First-principles data

1. Si0.5Ge0.5(100)-(2×1):H with one H per dimer atom, Hf atom (in C6H18HfN3; bonded to 3 N, and to Si of the surface) of the adsorbed product of the step Si-H* + Hf(NMe2)4 → Si-Hf(NMe2)3* + HNMe2, at a coverage of 0.82/nm²: PBEsol ΔSCF on r2SCAN+rVV10 geometries (remark: its lab check passed, but had no case like this; one random arrangement of the alloy; its calibration, in a metal, may not carry over; the product may have lower forms; less sure for a transition metal in a compound) Hf 4f7/2 core-electron binding energy (CEBE) from the adsorbate-free substrate's vacuum level on a scale anchored to one measured line 19.75 eV